Simulation summary

Task: estimate the DFT (r2SCAN) result for LiMgCdIn [I4/mmm].
Answer: solar-weighted absorptance of a planar surface 15 %, plasmonic quality factor −ε1/ε2 at 250 nm 2.53, optical reflectivity at a wavelength of 250 nm 75 % and visible light transmission (VLT) at 10 nm film thickness 26 %

Q: What does DFT (r2SCAN) give for Si2Th [I41/amd]?
A: The solar-weighted absorptance of a planar surface is 31 %, the plasmonic quality factor −ε1/ε2 at 633 nm is 0.82, the optical reflectivity at a wavelength of 633 nm is 69 %, the ΔR between polarizations at 633 nm is 23 points and the intermediate-to-maximum principal plasma frequency ratio is 0.84.

Task: estimate the DFT (r2SCAN) result for AuIn4Li [P4/nbm].
Answer: solar-weighted absorptance of a planar surface 18 %, plasmonic quality factor −ε1/ε2 at 300 nm 2.04, optical reflectivity at a wavelength of 300 nm 76 % and visible light transmission (VLT) at 10 nm film thickness 16 %

Task: estimate the r²SCAN+rVV10 result for CF2Lu2Ru [Immm].
Answer: solar-weighted absorptance of a planar surface 58 %, plasmonic quality factor −ε1/ε2 at 633 nm 0.00, optical reflectivity at a wavelength of 633 nm 37 % and ΔR between polarizations at 633 nm 12 points

Q: What does r²SCAN+rVV10 give for Au2Mg2Sr3Te2 [R-3m]?
A: The solar-weighted absorptance of a planar surface is 53 %.

Q: What does r²SCAN+rVV10 give for PdSrTl2 [Cmcm]?
A: The solar-weighted absorptance of a planar surface is 37 %, the plasmonic quality factor −ε1/ε2 at 633 nm is 0.18, the optical reflectivity at a wavelength of 633 nm is 55 %, the visible light transmission (VLT) at 10 nm film thickness is 28 % and the ΔR between polarizations at 633 nm is 8 points.

Task: estimate the DFT (r2SCAN) result for Al2MgSr [Cmcm].
Answer: solar-weighted absorptance of a planar surface 43 %, plasmonic quality factor −ε1/ε2 at 300 nm 0.83, optical reflectivity at a wavelength of 300 nm 59 % and visible light transmission (VLT) at 10 nm film thickness 29 %

Task: estimate the DFT (PBE) result for LiSbSn [F-43m] (wavelength: 300, thickness: 10).
Answer: solar-weighted absorptance of a planar surface 10 %, visible light transmittance of a 10 nm thick film 28 % and spectral bandwidth of optical hyperbolicity 0.00 eV

Task: estimate the DFT (r2SCAN) result for BIrLi [Fddd].
Answer: solar-weighted absorptance of a planar surface 54 %, plasmonic quality factor −ε1/ε2 at 633 nm 0.00, optical reflectivity at a wavelength of 633 nm 46 %, visible light transmission (VLT) at 10 nm film thickness 28 %, ΔR between polarizations at 633 nm 21 points and intermediate-to-maximum principal plasma frequency ratio 0.64

Q: What does r²SCAN+rVV10 give for Au2HgK3 [Cmcm]?
A: The solar-weighted absorptance of a planar surface is 64 %, the plasmonic quality factor −ε1/ε2 at 633 nm is 0.00 and the optical reflectivity at a wavelength of 633 nm is 26 %.

Task: estimate the r²SCAN+rVV10 result for Sb2Zn7 [R-3m].
Answer: solar-weighted absorptance of a planar surface 14 %, plasmonic quality factor −ε1/ε2 at 633 nm 1.50, optical reflectivity at a wavelength of 633 nm 84 %, visible light transmission (VLT) at 10 nm film thickness 14 %, ΔR between polarizations at 633 nm 1 points and imaginary part of the interband dielectric function averaged over 800–2500 nm 82.6

Task: estimate the DFT (r2SCAN) result for PdPtZn6 [P4/mmm].
Answer: solar-weighted absorptance of a planar surface 34 %, plasmonic quality factor −ε1/ε2 at 633 nm 0.23, optical reflectivity at a wavelength of 633 nm 61 % and visible light transmission (VLT) at 10 nm film thickness 23 %

Q: What does DFT (r2SCAN) give for In2Pd9Sn [P4/mmm]?
A: The solar-weighted absorptance of a planar surface is 37 %, the plasmonic quality factor −ε1/ε2 at 633 nm is 0.43, the optical reflectivity at a wavelength of 633 nm is 69 %, the visible light transmission (VLT) at 10 nm film thickness is 19 %, the ΔR between polarizations at 633 nm is 0 points and the intermediate-to-maximum principal plasma frequency ratio is 1.

Q: What does r²SCAN+rVV10 give for C3Cl2Hf4 [P-3m1]?
A: The solar-weighted absorptance of a planar surface is 54 %, the plasmonic quality factor −ε1/ε2 at 633 nm is 0.19, the optical reflectivity at a wavelength of 633 nm is 35 %, the visible light transmission (VLT) at 10 nm film thickness is 61 % and the ΔR between polarizations at 633 nm is 28 points.

Q: What does DFT (r2SCAN) give for Pd2Si2Sr [I4/mmm]?
A: The solar-weighted absorptance of a planar surface is 36 %, the plasmonic quality factor −ε1/ε2 at 633 nm is 1.00, the optical reflectivity at a wavelength of 633 nm is 67 % and the visible light transmission (VLT) at 10 nm film thickness is 51 %.

Task: estimate the r²SCAN+rVV10 result for H6Mg2NiTi [P4/mmm].
Answer: solar-weighted absorptance of a planar surface 52 %, plasmonic quality factor −ε1/ε2 at 1064 nm 0.03, optical reflectivity at a wavelength of 1064 nm 55 %, visible light transmission (VLT) at 10 nm film thickness 52 % and ΔR between polarizations at 1064 nm 32 points